Calculated properties

With DFT-PBEsol, we obtain for ZnHg4Se2Te3 in I-4m2, #119 a V/N of 31.0 Å³ per atom.
With PBEsol+DMFT, we obtain for Y5Mo2O12 in C2/m, #12 (+3% uniaxial strain along [100]) a largest paramagnetic-state d-shell local moment at long times of 0.342 μ_B and a largest equal-time local magnetic moment of any d shell of 1.572 μ_B.
Calculations on Pb5Sn2Se7 in Immm, #71 (Immm order with 43% unlike pairs) with GFN1-xTB (tight binding) yield a Voigt–Reuss–Hill shear modulus of 44.53 GPa, a modulus of elasticity (Hill average) of 115.8 GPa, a VRH Poisson's ratio of 0.300, a longitudinal wave speed cL in a polycrystal of 4.228 km/s, a shear sound speed (polycrystalline) of 2.260 km/s and a ΘD (elastic) of 257.6 K.
Calculations on FeAlGe in I4mm, #107 with PBEsol+DMFT yield a largest paramagnetic-state d-shell local moment at long times of 0.729 μ_B, a largest equal-time local magnetic moment of any d shell of 1.766 μ_B and a mass enhancement m*/m of 2.514.
With DFT (LDA), we obtain for chalcopyrite ZnSnSb2 (-3% biaxial strain in the (110) plane) a V/N of 28.9 Å³ per atom.
With DFT-HSE06, we obtain for Nb3Ru5Co4 in Pmmm a calculated E_gap of 0.00 eV.
Calculations on Cu2CdSiTe4 in Ama2 (+6.75% shear strain between [100] and [010]) with DFT-HSE06 yield a mean nearest-neighbour distance of 2.589 Å, a distance from silicon to the closest atom in its first coordination shell of 2.536 Å and a distance from silicon to the furthest atom in its first coordination sphere of 2.555 Å.
Calculations on Ba2TcO4 in I4/mmm, #139 with SevenNet-l3i5 (machine-learned potential) yield a V/N of 16.0 Å³ per atom.
With DFT-r2SCAN, we obtain for Co3CuAl4 in P4/mmm (-1.2% uniaxial strain along [100]) a V/N of 11.6 Å³ per atom.
With PET-OMat-S (machine-learned potential), we obtain for Mg3Sb2O8 in Cmce, #64 a bulk modulus K of 95 GPa.
With BEEF-vdW, we obtain for Ga5N2PSb2 in R3m, #160 (at 2.5 GPa) a V/N of 20.0 Å³ per atom.
With DFT-HSE06, we obtain for Yb3Ag2HgGe3 in Ima2, #46 a calculated E_gap of 0.00 eV.
Calculations on ZrNi2In5 in I4/mmm, #139 (+1.5% biaxial strain in the (001) plane, other dimensions held) with DFT-r2SCAN yield a mean nearest-neighbour distance of 2.752 Å, a distance from indium to the closest atom in its first coordination shell of 2.630 Å and a distance from indium to the furthest atom in its first coordination sphere of 3.241 Å.
With SOGGA11, we obtain for MoNi3 in Pmmn, #59 (+2.4% biaxial strain in the (010) plane) an electronic DOS in a window of about ±0.2 eV centered on the Fermi energy of 0.731 states/eV per atom.
Calculations on Al2B5N4As3 in R3m, #160 with rev-vdW-DF2 yield a formation energy per atom of -0.28 eV per atom.
Calculations on Mo2Re2SSe7 in Cm (+1.6% uniaxial strain along [001]) with rev-vdW-DF2 yield an electronic DOS in a window of about ±0.4 eV centered on the Fermi energy of 0.191 states/eV per atom, an elastic strain energy of 2.178 meV/atom and a uniaxial tensile stress (negative in compression) of 2.220 GPa.